DFT results

amorphous SiO2 with 4.1 OH per nm², N atom (in C6H18N3Ta; bonded to 2 C and Ta; one of 3 alike) of the adsorbed product of the step O-H* + O-Ta(NMe2)4* → (O)2Ta(NMe2)3* + HNMe2 (earlier: Ta(NMe2)5 binds at O-H and loses NMe2 as HNMe2), coverage 0.69 per nm² by r2SCAN+rVV10 (remark: one small patch, and a learned potential made the glass; the surface is metastable, as it has a lower form; the product may have lower forms) -> N–C bond length 1.46 angstrom, N–Ta bond length 1.98 angstrom, z − z(top heavy atom of the adsorbate-free surface) 2.1 angstrom
cleavage of N2O* into NO* and N* on the (111) face of rhodium predosed with 2.5 Me-amd per square nanometre, 1.57 nm² cell, Me-amd: N,N'-dimethylacetamidinate by optB88-vdW//rev-vdW-DF2 (remark: not checked against measurements) -> ΔE of reaction with adsorbates at infinite separation -1.73 eV
amorphous Nb2O5 network, reaction Nb-O + HF → Nb-F + H-O of one molecule with one Nb-O bond, one site picked for a low-lying product, d(Nb–O) = 1.88 Å, ∠Nb–O–Nb = 99°, attacked Nb bound to 5 O, leaving O to 2 Nb by PBE0-D3(BJ) on r2SCAN+rVV10 geometries (remark: a learned potential made the glass; the molecule splits at another bond first; the attacked bond doesn't fully break) -> calculated band gap Eg of the simulation cell (Γ point, product) 4.91 eV
surface-fluorinated α-Al2O3(0001), 10.2 F nm⁻², top Al atom (originally bonded to 3 F and 3 O) carrying 1 acnac (the surface has 1 F fewer; acnac = 4-iminopent-2-en-2-olate), on a reconstructed surface, cell area 1.37 nm² by r2SCAN+rVV10 (remark: the surface has many rebuilt forms, and lower ones may exist) -> q_Bader(Al) 2.61 e, Q_Bader(ligands, total) -0.80 e, outward atomic displacement of Al 0.00 angstrom, shortest Al-surface bond distance, d_min 1.75 angstrom, number of unbroken bonds between the Al atom and the surface 5
gas-phase ligand exchange MoO2I2 + HN(CH3)2 → MoO2(N(CH3)2)I + HI by ωB97X-D3(BJ) -> R_Mo–I (reacting bond in reactant 1) 2.57 angstrom, Mayer's bond order for the reacting molybdenum-iodine bond in the first-listed reactant 1.12, Hirshfeld charge of Mo in the first reactant 0.75 e, length of the reacting H–N bond in the second reactant 1.01 angstrom, H-N Mayer BO (reacting bond, reactant 2) 0.98
clean Cu(100) single-crystal surface, ordered monolayer of the alkyne C8H6 (R-C≡CH → RCC* + ½ H2, R = phenyl) by r2SCAN+rVV10 on rev-vdW-DF2 geometries (remark: not checked against measurements; a small difference, which magnifies errors) -> reaction energy ΔEr per molecule inserted into the monolayer (from 3.94 to 4.51 molecules/nm², negative if downhill) -1.7 eV, reaction energy ΔEr per molecule inserted into the monolayer (from 4.51 to 5.26 molecules/nm², negative if downhill) -0.5 eV
clean 4H-SiC (11-20), C atom (in C2H6ClSi; bonded to 3 H and Si; one of 2 alike) of reacted SiMe3Cl (split into C2H6ClSi (on C and Si) and CH3 (on Si)), θ = 0.93 nm⁻² by PBEsol ΔSCF on r2SCAN+rVV10 geometries (remark: its lab check passed, but had no case like this; other products may be lower) -> BE(C 1s) relative to E_vac of the surface prior to adsorption (single-line experimental calibration) 289.97 eV, EB(C 1s) − EB(substrate C 1s) 1.87 eV
HfO2 (space group Pca21), Si on Hf's site next to interstitial H, charge 0, spin 1/2, about C1 symmetry, nucleus: H with 1 O at 1.00 Å and 1 Hf at 2.57 Å, part of the defect, 1.88 Å from the atom with the most spin by DD-PBE0 on HSE06 geometries (remark: this charge is never the stable one; the electron may be partly the host's own) -> A_iso(¹H) -2.35 MHz, T(¹H) (A∥ = A_iso + 2T) 35.7 MHz, Voronoi spin population of the atom 0.220 electrons
fluorinated wurtzite ZnO(10-10), with 11.9 F per nm², surface O atom (bonded to 3 Zn, and to Ga of the adsorbate; 1.6 Å below the adsorbate-free surface's top heavy atom) beside reacted GaMe3 (split into C2H6Ga (on F and O) and CH3 (on Zn)), coverage 0.75 per nm² by r2SCAN+rVV10 (remark: the surface is metastable, as it has a lower form; other products may be lower) -> shortest O–Zn bond length 1.92 angstrom, longest O–Zn bond 2.02 angstrom, r(O_surf–Ga_ads) 2.03 angstrom
β-Si3N4(0001) with NH2 and NH coverages of 6.0 and 6.0 nm⁻², band of the antisymmetric N-H stretch of weakly hydrogen-bonded NH2 bonded to Hf and Si (the higher in wavenumber of 2 such; one mode per cell) at the reacting site before the step N-HfCl(NH2)2* + NH3 → N-Hf(NH2)3* + HCl (earlier: HfCl4 binds at N-H and loses Cl as HCl, then NH3 replaces the grafted group's Cl with NH2, releasing HCl (twice)), 1.5 nm² supercell by PBEsol (remark: not checked against measurements; rough, from few k-points) -> IR band intensity per simulation cell (sum over both field directions parallel to the surface) 100 km/mol
bixbyite indium oxide (space group Ia-3), S on the O site, charge state 0, C1 symmetry by RPBE at r2SCAN's lattice -> interatomic distance d_S–In from the defect S, averaged over 3 adjacent In atoms 2.399 angstrom
clean (101) facet of anatase-phase TiO2, ordered monolayer of the phosphonic acid C6H6F9O3P (R-PO(OH)2 → RPO3H* + H*, R = 1H,1H,2H,2H-perfluorohexyl, H* on a surface anion), 3.45 molecules/nm², 2 per cell by rev-vdW-DF2 (remark: this kind of calculation missed its lab check; such changes were mostly too negative) -> Φ_coated − Φ_uncoated (step in E_vac at zero band bending) 0.44 eV